{"compound": "V_O defect in the vicinity of the interface between Al₂O₃ and the In-terminated (001) surface of InAs", "system": "0.4 Å into the amorphous Al2O3 from interface 1, the upper cation-terminated (001) face of InAs against Al2O3, total charge +1, reaction: H in the O vacancy → the vacancy + H on a nearby anion", "method": "r²SCAN", "remark": "one path at one site in one model; an end point may not be fully relaxed; may include a change elsewhere in the stack; only H's modes are counted; not checked against measurements", "zero-point correction to the forward barrier (with hydrogen) [eV]": -0.033, "zero-point correction to the forward barrier (with deuterium) [eV]": -0.023, "zero-point correction to the reverse barrier (with hydrogen) [eV]": -0.216, "zero-point correction to the reverse barrier (with deuterium) [eV]": -0.153, "zero-point correction to the reaction energy (with hydrogen) [eV]": 0.183, "zero-point correction to the reaction energy (with deuterium) [eV]": 0.130}
{"compound": "Si_2O≡Si dangling bond near the Si(001)/HfSiO₄ interface", "system": "0.6 Å into the Si from interface 2, the lower (001) face of Si against HfSiO4, total charge 0, reaction: Si-Cl + H2O → Si-OH + HCl", "method": "r²SCAN", "remark": "one path at one site in one model; more than one step, with one saddle converged; only H's modes are counted, with one too many at the saddle; not checked against measurements", "zero-point correction to the forward barrier (with hydrogen) [eV]": -0.118, "zero-point correction to the forward barrier (with deuterium) [eV]": -0.084, "zero-point correction to the reverse barrier (with hydrogen) [eV]": -0.023, "zero-point correction to the reverse barrier (with deuterium) [eV]": -0.016, "zero-point correction to the reaction energy (with hydrogen) [eV]": -0.096, "zero-point correction to the reaction energy (with deuterium) [eV]": -0.068}
{"compound": "gallium dangling bond back-bonded to three arsenic atoms near the interface of Al₂O₃ with the (110) surface of In₀.₅Ga₀.₅As", "system": "1.2 Å into the In0.5Ga0.5As from interface 1, the upper (110) face of In0.5Ga0.5As against Al2O3, total charge 0, reaction: Ga-H → bare Ga + H on a nearby anion", "method": "r²SCAN", "remark": "one path at one site in one model; only H's modes are counted; not checked against measurements", "zero-point correction to the forward barrier (with hydrogen) [eV]": -0.056, "zero-point correction to the forward barrier (with deuterium) [eV]": -0.040, "zero-point correction to the reverse barrier (with hydrogen) [eV]": -0.181, "zero-point correction to the reverse barrier (with deuterium) [eV]": -0.128, "zero-point correction to the reaction energy (with hydrogen) [eV]": 0.125, "zero-point correction to the reaction energy (with deuterium) [eV]": 0.088}
{"compound": "V_O defect in the vicinity of the interface between Al₂O₃ and the In-terminated (001) surface of InP", "system": "0.1 Å into the amorphous Al2O3 from interface 1, the upper cation-terminated (001) face of InP against Al2O3, total charge 0, reaction: the O vacancy + H2 → 2 H on its cations", "method": "r²SCAN", "remark": "one path at one site in one model; the products have a lower arrangement; only H's modes are counted; not checked against measurements", "zero-point correction to the forward barrier (with hydrogen) [eV]": -0.097, "zero-point correction to the forward barrier (with deuterium) [eV]": -0.069, "zero-point correction to the reverse barrier (with hydrogen) [eV]": -0.061, "zero-point correction to the reverse barrier (with deuterium) [eV]": -0.043, "zero-point correction to the reaction energy (with hydrogen) [eV]": -0.036, "zero-point correction to the reaction energy (with deuterium) [eV]": -0.025}
{"compound": "V_O defect in the interface region of a-HfO₂ on a-SiO₂, interface model 2", "system": "1.0 Å into the amorphous HfO2 from interface 1, total charge +2, reaction: H in the O vacancy + H on a nearby anion → the vacancy + H2", "method": "r²SCAN", "remark": "one path at one site in one model; the reactants have a lower arrangement; only H's modes are counted; not checked against measurements", "zero-point correction to the forward barrier (with hydrogen) [eV]": -0.111, "zero-point correction to the forward barrier (with deuterium) [eV]": -0.078, "zero-point correction to the reverse barrier (with hydrogen) [eV]": -0.056, "zero-point correction to the reverse barrier (with deuterium) [eV]": -0.040, "zero-point correction to the reaction energy (with hydrogen) [eV]": -0.055, "zero-point correction to the reaction energy (with deuterium) [eV]": -0.039}
{"compound": "two-Hf-backed O dangling-bond trap near the amorphous HfO₂/single-layer MoS₂ interface", "system": "1.4 Å into the amorphous HfO2 from interface 2, total charge 0, reaction: O-H + H′2 → O-H′ + HH′", "method": "r²SCAN+rVV10", "remark": "one path at one site in one model; only H's modes are counted; not checked against measurements", "zero-point correction to the forward barrier (with hydrogen) [eV]": -0.065, "zero-point correction to the forward barrier (with deuterium) [eV]": -0.046, "zero-point correction to the reverse barrier (with hydrogen) [eV]": -0.056, "zero-point correction to the reverse barrier (with deuterium) [eV]": -0.039, "zero-point correction to the reaction energy (with hydrogen) [eV]": -0.010, "zero-point correction to the reaction energy (with deuterium) [eV]": -0.007}
{"compound": "Cp2MoH2_ads → CpMoH2_ads + Cp_ads on Mo(110) precovered with 4.6 nm⁻² of H", "system": "1.75 nm² cell", "method": "rev-vdW-DF2", "zero-point correction to the forward barrier [eV]": 0.03}
{"compound": "Si dangling bond backed by two O and one Si near the SiO₂/Si(111) interface", "system": "1.4 Å into the amorphous SiO2 from interface 1, total charge 0, reaction: Si-H + H′2 → Si-H′ + HH′", "method": "r²SCAN", "remark": "one path at one site in one model; only H's modes are counted; the same calculation in HSE06 missed its lab check", "zero-point correction to the forward barrier (with hydrogen) [eV]": -0.025, "zero-point correction to the forward barrier (with deuterium) [eV]": -0.018, "zero-point correction to the reverse barrier (with hydrogen) [eV]": -0.027, "zero-point correction to the reverse barrier (with deuterium) [eV]": -0.019, "zero-point correction to the reaction energy (with hydrogen) [eV]": 0.002, "zero-point correction to the reaction energy (with deuterium) [eV]": 0.001}